At the PBEsol on r2SCAN geometries level, Zn diffusion by exchange with a vacancy in NbB2 [P6/mmm, no. 191] (replacing niobium, with a niobium-site vacancy as its partner) (remark: the same calculation in r2SCAN missed its lab check; an upper bound) shows an activation energy of diffusion at a fixed vacancy concentration of 5.49 eV.
According to HSE06 hybrid DFT, a defect pair of a Si dopant on a Hf site and a Mg dopant on a Hf site (Si_Hf–Mg_Hf) in ferroelectric orthorhombic HfO2 (charge -1, spin 1/2, about C1 symmetry, nucleus: O with 1 Mg at 2.03 Å and 2 Hf at 2.04 to 2.11 Å, 2.98 Å from the atom with the most spin) (remark: this charge is never the stable one; the electron may be partly the host's own) has a ¹⁷O A_iso of -4.65 MHz, a ¹⁷O dipolar hyperfine coupling T (A∥ = a_iso + 2T) of -3.32 MHz, a ¹⁷O nuclear quadrupole coupling e²Qq/h of 1.42 MHz, an asymmetry parameter η of 0.14, a spin density integrated over the atom's Voronoi cell of 0.018 electrons and an integrated s spin density inside the atomic PAW sphere of 0.001 electrons.
According to r2SCAN on HSE06 geometries, Zn on Ga's site next to a vacancy of Ga in wurtzite GaN [P63mc] (charge -1, spin 3/2, about C1 symmetry, nucleus: Ga with 4 N at 1.93 to 1.95 Å, 5.16 Å from the atom with the most spin) (remark: the sign means little, as η is near 1) has a ⁶⁹Ga quadrupole coupling constant of -8.47 MHz.
At the PBEsol on HSE06 geometries level, a Sc dopant on a Hf site (Sc_Hf) in ordered Hf0.5Zr0.5O2 [Pc, no. 7] (polar orthorhombic phase, Hf and Zr in alternate (001) planes, charge +1, spin 1, about C1 symmetry, nucleus: O with 2 Hf at 2.02 to 2.23 Å and 1 Zr at 2.17 Å, 2.56 Å from the atom with the most spin) (remark: a lower, rearranged state exists) shows a ¹⁷O A_iso of -5.04 MHz, a ¹⁷O dipolar hyperfine coupling T (A∥ = a_iso + 2T) of -10.2 MHz, a ¹⁷O nuclear quadrupole coupling e²Qq/h of 1.81 MHz and a spin density integrated over the atom's Voronoi cell of 0.132 electrons.
At the PBEsol on r2SCAN+rVV10 geometries level, a shorted capacitor of polar (Pca21) Hf0.5Zr0.5O2 (001) between W(110) electrodes (8 cation planes thick, ordered alloy, bcc W strained to fit the film, abrupt single-domain model, polarization counted from cubic fluorite, with V in place of all the outermost cations and 1/2 O added for each outermost cation at its top interface, polarized away from the top interface) (remark: the same calculation in HSE06 missed its lab check; sensitive to spin) shows an electron SBH at the interface on the tail side of the polarization vector of 1.75 eV, an electron SBH at the interface on the head side of the polarization vector of 1.73 eV, a Schottky barrier for holes ΦBp (P away from the contact) of 2.33 eV and a hole SBH at the interface on the head side of the polarization vector of 2.35 eV.
According to r2SCAN with HSE06 band edges, interstitial P in Zn4SeS3 [P-43m] (an ordered alloy) (remark: a lower state may be missing; an unsure finite-size correction; a charge may not be stable; the host's gap may be too narrow) has a (+3/+2) triple donor level above the valence band of 0.39 eV and a (+3/+2) triple donor level below the conduction band of 2.64 eV.
At the HISS level, a Si dangling bond (backed by two Si and one O) near the interface of Al2O3 on Si(001) (0.6 Å into the Si from interface 1, the upper (001) face of Si against Al2O3, total charge 0, reaction: Si-H + HCl → Si-Cl + H2) (remark: one path at one site in one model; not checked against measurements) shows a ΔE(∞), reactants and products each at infinite separation of -0.04 eV.
According to PBE0-D4//rev-vdW-DF2, solid Al2(NHtBu)2Cl4 (molecular crystal, space group P21/c, 2 formula units per primitive cell, hypothetical packing copied from the Ga analogue) (remark: the same calculation in rev-vdW-DF2 missed its lab check on differences between like compounds; melting and decomposition are ignored; this method overstates metal-organics' vapor pressures, on average over tenfold; a very soft mode may overstate the entropy and pressure) has a log10 VP (Pa, 25 °C) of -1.3.
According to r2SCAN meta-GGA, Sc migration by the vacancy mechanism in zinc-blende GaAs [F-43m] (path: the lowest for long-range travel, on Ga's site, paired with a vacancy of Ga, charge -3) (remark: a rival form or path lies close; this method missed its lab check) has a migration volume (positive if pressure raises the barrier) of -0.4 Å3, a biaxial strain sensitivity of the activation energy for migration, (001) plane, tension positive, signed minimum over orientations of -40 meV/%, a biaxial strain sensitivity of the activation energy for migration, (001) plane, tension positive, signed maximum over orientations of 68 meV/%, a minimum strain derivative of the migration barrier over orientations, uniaxial stress along [110] (tensile strain positive) of -28 meV/% and a maximum strain derivative of the migration barrier over orientations, uniaxial stress along [110] (tensile strain positive) of 66 meV/%.
At the transition-state theory on RPBE with r2SCAN+rVV10's prefactor level, an individual F atom on the (100) surface of Nb (remark: the same calculation in r2SCAN+rVV10 missed its lab check on barriers) shows a surface-diffusion hop rate per path, lowest-barrier direction, 25 °C of 3.9e+10 s⁻¹, a surface-diffusion hop rate per path, lowest-barrier direction, 100 °C of 1.1e+11 s⁻¹ and a surface-diffusion hop rate per path, lowest-barrier direction, 250 °C of 3.9e+11 s⁻¹.
According to ωB97M-V//ωB97X-D3(BJ), the gas-phase proton-transfer reaction MoOCl3 + HCOOH → MoO(HCOO)Cl2 + HCl (remark: this method missed its lab check on transition metals' reaction enthalpies) has a 298 K reaction enthalpy of -26.8 kJ mol⁻¹, a Gibbs free energy change for the reaction at 100 °C and 1 bar of -11.0 kJ mol⁻¹, a Gibbs free energy change for the reaction at 200 °C and 1 bar of -7.3 kJ mol⁻¹, a Gibbs free energy change for the reaction at 300 °C and 1 bar of -3.8 kJ mol⁻¹ and a Gibbs free energy change for the reaction at 400 °C and 1 bar of -0.5 kJ mol⁻¹.
According to DD-PBE0 on HSE06 geometries, a vanadium dopant on a Ti site in antiferrodistortive SrTiO3 (charge -1, spin 1, about C1 symmetry, nucleus: Ti with 6 O at 1.85 to 2.04 Å, 3.87 Å from the atom with the most spin) (remark: some of the distortion may be the host's own) has a spin density integrated over the atom's Voronoi cell of 0.035 electrons.